Calculated properties

Q: What does r2SCAN give for AgIr₅S₈ in F-43m?
A: The Ag 4d partial density of states at the Fermi level per eV per Ag atom is 0.15, the Ir 5d partial density of states at the Fermi level per eV per Ir atom is 0.51 and the S 3p partial density of states at the Fermi level per eV per S atom is 0.34.

Task: estimate the r2SCAN result for Y₂₀Si₁₂C in P2/m.
Answer: Y 4d partial density of states at the Fermi level per eV per Y atom 0.72, Si 3p partial density of states at the Fermi level per eV per Si atom 0.10 and C 2p partial density of states at the Fermi level per eV per C atom 0.15

Task: estimate the r2SCAN+rVV10 result for Rb(NH3)2Se in C2/c.
Answer: N 2p partial density of states at the Fermi level per eV per N atom 0.001, H 1s partial density of states at the Fermi level per eV per H atom 0.00 and Se 4p partial density of states at the Fermi level per eV per Se atom 0.078

Q: What does r2SCAN give for V₈Zn₂C₃N₃ in P-3m1?
A: The V 3d partial density of states at the Fermi level per eV per V atom is 0.69, the Zn 3d partial density of states at the Fermi level per eV per Zn atom is 0.010, the C 2p partial density of states at the Fermi level per eV per C atom is 0.031 and the N 2p partial density of states at the Fermi level per eV per N atom is 0.075.

Q: What does r2SCAN give for Ho₄NiB₁₄ in P4/mnc?
A: The Ho 5d partial density of states at the Fermi level per eV per Ho atom is 0.19, the Ni 3d partial density of states at the Fermi level per eV per Ni atom is 0.34 and the B 2p partial density of states at the Fermi level per eV per B atom is 0.078.

Task: estimate the r2SCAN result for LaCo2Si in Cmcm.
Answer: La 5d partial density of states at the Fermi level per eV per La atom 0.44, La 4f partial density of states at the Fermi level per eV per La atom 0.053, Co 3d partial density of states at the Fermi level per eV per Co atom 0.51 and Si 3p partial density of states at the Fermi level per eV per Si atom 0.30

Task: estimate the r2SCAN result for Cu2MgAlS4 in I-42m.
Answer: Cu 3d partial density of states at the Fermi level per eV per Cu atom 0.88, Al 3p partial density of states at the Fermi level per eV per Al atom 0.027 and S 3p partial density of states at the Fermi level per eV per S atom 0.46

Q: What does r2SCAN give for ZrRhIn₅ in P4/mmm?
A: The Zr 4d partial density of states at the Fermi level per eV per Zr atom is 0.83, the Rh 4d partial density of states at the Fermi level per eV per Rh atom is 0.32, the In 5s partial density of states at the Fermi level per eV per In atom is 0.062 and the In 5p partial density of states at the Fermi level per eV per In atom is 0.19.